Simulation summary

Within DFT (PBE), ScAlB₂N₄ (P3m1, trigonal) (1/1 superlattice) is found to have a mean electron effective mass of 1.19 m_e.

BeBr2 (Ibam) was studied in PBE+D3(BJ), where its mean electron effective mass equals 0.42 m_e.

ordered AlP₀.₅As₀.₅ (R3m, rhombohedral) was studied in DFT-LDA, where its mean electron effective mass equals 0.31 m_e.

Within DFT (PBEsol), Zn2SeTe (P-4m2) is found to have a mean electron effective mass of 0.09 m_e.

Within DFT (PBEsol), MgZnCd2O4 (P-4m2) (1 + 1 superlattice) is found to have a mean electron effective mass of 0.11 m_e.

Within rev-vdW-DF2, CaPbSn₂F₄I₄ (P4mm, tetragonal) (1/1 superlattice) is found to have a mean electron effective mass of 0.40 m_e.

Within MS2, SnGeSSe (Pm, monoclinic) is found to have a mean electron effective mass of 0.32 m_e.

niobium(III) nitride (NbN) (I4₁md, tetragonal) was studied in SCAN, where its mean electron effective mass equals 0.50 m_e.

potassium hexabromoselenate(IV) (K₂SeBr₆) (Fm3̄m, cubic) was studied in r2SCAN meta-GGA, where its mean electron effective mass equals 0.36 m_e.

ideal beta-cristobalite germanium(IV) oxide was studied in DFT (PBEsol), where its mean electron effective mass equals 0.33 m_e.

Within rSCAN, CsAlF4 (I-4m2) is found to have a mean electron effective mass of 0.53 m_e.

Sc4AlInN6 (Pmmm) (1 + 1 superlattice) was studied in WC (remark: doubtful), where its mean electron effective mass equals 0.37 m_e.

GaAlP2 (P-4m2) was studied in revPBE (remark: doubtful), where its mean electron effective mass equals 0.19 m_e.

Within DFT (PBE), caesium peroxide (CsO) (Immm, orthorhombic) is found to have a mean electron effective mass of 0.50 m_e.

zinc-blende aluminum monophosphide was studied in PBEsol+D3(BJ), where its mean electron effective mass equals 0.32 m_e.

tin monocarbide (SnC) (P6₃mc, hexagonal) was studied in GLLB-SC, where its mean electron effective mass equals 0.07 m_e.

ordered Si₀.₅Ge₀.₅O₂ (F4̄3m, cubic) (1/1 superlattice) was studied in r2SCAN meta-GGA, where its mean electron effective mass equals 0.50 m_e.

Within GLLB-SC, AlGaPAs (P4̄m2, tetragonal) (2/2 superlattice) is found to have a mean electron effective mass of 0.31 m_e.

Within DFT (PBE), NaAgCl₂ (P4/mmm, tetragonal) (1/1 superlattice) is found to have a mean electron effective mass of 0.31 m_e.

Within WC, ScInGa₂O₆ (P6̄m2, hexagonal) (2/2 superlattice) is found to have a mean electron effective mass of 0.34 m_e.

Within DFT (PBEsol), Mg3SSe2 (I-4m2) is found to have a mean electron effective mass of 0.21 m_e.

CsSnIClBr (Pmmm) (1 + 1 superlattice) was studied in DFT (PBEsol) (remark: doubtful: the gap is so narrow that the bands may be inverted), where its mean electron effective mass equals 0.06 m_e.

Within optB88-vdW, Sb2SSeI2 (Pmn21) is found to have a mean electron effective mass of 0.31 m_e.

Within PBE+D3(BJ), tungsten sulfide selenide (WSeS) (P6̄m2, hexagonal) (2/2 superlattice) (remark: doubtful) is found to have a mean electron effective mass of 0.43 m_e.